The Hf$_\text{Al}$–Mg$_\text{Al}$ pair in α-Al$_{2}$O$_{3}$ (charge -1, spin 1/2, about C3 symmetry, nucleus: Hf with 6 O at 2.05 to 2.14 Å, part of the defect and with the most spin) was studied in PBEsol on HSE06 geometries (remark: hardly checked against measurements for such a metal; the orbital term is left out, and may be large; the isotropic part lacks core polarization), where its ¹⁷⁷Hf Fermi contact hyperfine interaction equals 117 MHz and its ¹⁷⁷Hf dipolar HFC A$_{dip}$ (A∥ = A$_{iso}$ + 2A_dip) equals 16.2 MHz. the HfO$_{2}$ (010) surface (space group No. 29) (polar orthorhombic structure, axes b < c < a, 20.1 Å slab, with a stepped cut in a cell of 5.24 × 10.10 Å, for the O atom 0.07 Å below the outermost atom) was studied in r2SCAN, where its Bader charge equals -1.24 e and its shortest oxygen-hafnium distance equals 1.948 angstrom. The reaction Ge-H* + AlCl3 → Ge-Cl* + AlHCl2 (ligand's swap with surface hydrogen) on Ge(100)-(2×1) with H-Ge-Ge-H surface dimers (surface cell area 1.28 nm²) was studied in RPBE//r2SCAN+rVV10 (remark: not checked against measurements), where its binding energy before reaction (negative if bound) equals 0.04 eV, its E$_{rxn}$ (separated products vs. separated reactants) equals 0.69 eV, its reaction energy ΔE, separated reactants → adsorbed products (before desorption) equals 0.59 eV and its energy required to desorb the gaseous product equals 0.10 eV. Within HSE06, a vacancy of O next to a vacancy of O in α-quartz SiO2 (space group P3221) (net spin 0 μB at charge 0 and 1 μB at charge -1, in a metastable form at charge 0) (remark: such energies were too low in their lab check) is found to have a vertical optical ionization energy, electron to the conduction band, initial charge state -1 of 2.30 eV and a vertical emission energy for radiative hole capture at charge state -1 of 5.52 eV. Within optB86b-vdW on r2SCAN geometries, Fe migration by the vacancy mechanism in VN (space group P-6m2) (on V's site, paired with a vacancy of V, rich limits set by the pure elements or spontaneous vacancies, ignoring other compounds) (remark: the same calculation in r2SCAN missed its lab check; diffusion in real samples may be far faster) is found to have an activation energy for diffusion including vacancy formation in the vanadium-rich limit of 6.98 eV and an activation energy for diffusion including vacancy formation in the nitrogen-rich limit of 4.25 eV. Within LAK on r2SCAN geometries, an O atom (bonded to 3 In and 1 Zn; 3.75 Å from the defect) at interstitial H (charge -1; as a hydroxyl; nearest metals Zn at 2.5 Å, In at 2.6 Å, In at 2.6 Å, Zn at 2.7 Å and In at 2.9 Å) in amorphous indium zinc oxide with an atomic In:Zn ratio of 2:1 (remark: such values missed their lab check; a learned potential made the glass; it may ionize in a larger cell; metals trap two of the electrons, and in HSE06 such forms are almost never as stable as charge +1; includes a lasting rearrangement of the glass) is found to have a C_Q(¹⁷O) of -1.77 MHz. the reaction Ru(cymene)(chd)* + O* → Ru(cyclo[C(CH(CH3)2)CHCHC(CH2)CHCH])(chd)* + OH* on Ru(0001) precovered with 7.5 O per nm² (1.59 nm² cell, chd: 1,3-cyclohexadiene, cymene: p-cymene) was studied in harmonic transition-state theory on rev-vdW-DF2 (remark: this method missed its lab check on clean surfaces' barriers; includes a transfer of charge that depends on the cell, and is probably overstated; may be too fast, as any rise to the separated fragments isn't counted), where its lg(k$_{f}$/s⁻¹) at 200 °C, site-normalised, unit coverages equals -2.0, its lg(k$_{f}$/s⁻¹) at 300 °C, site-normalised, unit coverages equals 0.5 and its lg(k$_{f}$/s⁻¹) at 400 °C, site-normalised, unit coverages equals 2.2. Vacancy-assisted Pt migration in TaB$_{2}$ (space group No. 191) (occupying the Ta lattice site, associated with a missing Ta atom) was studied in RPBE on r2SCAN geometries (remark: not checked against measurements), where its solute–vacancy binding energy (positive = attractive) equals 0.51 eV. Within r2SCAN, diffusion of the pair of substitutional Mo and a vacancy on Si sites along the Σ11 (113)[1-10] symmetric tilt grain boundary in fluorite NiSi2 (remark: not checked against measurements; not relaxed in its magnetic state) is found to have a segregation energy referenced to the identical defect in bulk NiSi$_{2}$ (negative values favor segregation) of -0.37 eV. Within rev-vdW-DF2, an ordered monolayer of the carboxylic acid C7H6O2 (R-COOH → RCOO* + ½ H2, R = phenyl) on Nb(110) (clean surface) (remark: not checked against measurements; a small difference, which magnifies errors; at one density or more, a carboxylate has bent over, and binds through its carbon too) is found to have an incremental reaction energy per added molecule (3.72 → 4.34 nm⁻², negative if exothermic) of -3.4 eV and an incremental reaction energy per added molecule (4.34 → 5.21 nm⁻², negative if exothermic) of -1.0 eV. An O atom (bonded to 2 Ga and 1 Zn; 2.84 Å from the defect) at an O vacancy holding one H (charge +1; as H on metal; the missing O was bonded to 2 Ga and 1 Zn; nearest metals Ga at 1.6 Å, Ga at 2.0 Å, Zn at 2.5 Å, Zn at 3.1 Å and Zn at 3.3 Å) in amorphous gallium zinc oxide with an atomic Ga:Zn ratio of 1:1 was studied in HSE06 on r2SCAN geometries (remark: such values missed their lab check; a learned potential made the glass), where its C_Q(¹⁷O) equals 4.39 MHz. Within r2SCAN ΔSCF on r2SCAN+rVV10 geometries, a surface Zr atom (bonded to 6 O, and to O of the adsorbate; 1.1 Å below the adsorbate-free surface's top heavy atom) beside intact adsorbed N2O on bare monoclinic-phase ZrO$_{2}$ ($\bar{1}$11) substrate (coverage = 0.75/nm2) (remark: its lab check passed, but had no case like this; its calibration, in a metal, may not carry over; less sure for a transition metal in a compound) is found to have a binding energy E$_{b}$ of the zirconium 3d5/2 level with respect to the vacuum level of the surface without adsorbates (calibrated to one measured line) of 186.95 eV. Within DD-PBE0 on HSE06 geometries, the O$_\text{C}$–S$_\text{C}$ pair in C (space group No. 227) (charge +1, spin 1/2, about Cs symmetry, nucleus: C with 3 C at 1.48 to 1.50 Å, with the most spin) is found to have a ¹³C isotropic hyperfine parameter a$_{iso}$ of 163 MHz, an anisotropic ¹³C HFC A$_{aniso}$ (A∥ = A$_{iso}$ + 2A_aniso) of 75.8 MHz and a site spin magnetisation (Voronoi-cell integration) of 0.645 electrons. The reaction GaI2* + F* → GaFI2(g) at the added Ga atom (originally bonded to 6 F) on GaF$_{3}$(01$\bar{1}$2) with a single extra GaF$_{3}$ formula unit (surface unit cell of 2.01 nm²) was studied in r2SCAN+rVV10 (remark: not checked against measurements), where its energy to desorb the etch product equals 2.60 eV. Within r2SCAN+rVV10, a single Ru adatom on Ta(110) with 0.25 ML Pb substituted into the top layer (remark: probably depends on the cell's size; the added element's arrangement is assumed) is found to have a shortest interatomic distance to Ta at the top of the lowest hopping barrier of 2.27 angstrom, a z$_{TS}$ − z$_{top}$(clean) for the lowest-barrier hop of 1.01 angstrom, a Bader charge at the transition state of the lowest-barrier hop of -0.75 e and an absolute Hirshfeld spin moment of the adatom at the saddle point of the easiest hop of 0.00 Bohr magnetons. The C$_\text{Si}$–v$_\text{Si}$ pair in zincblende Si$_{0.5}$Ge$_{0.5}$ (space group No. 216) (ordered alloy, charge state -1, Cs symmetry) was studied in HSE06 at r2SCAN's lattice (remark: the ground state's spin is unsure; the cell may be too small), where its average distance between the defect C and its 4 neighbouring Ge atoms in a supercell of 64 lattice sites sampled at a single k-point equals 2.091 angstrom.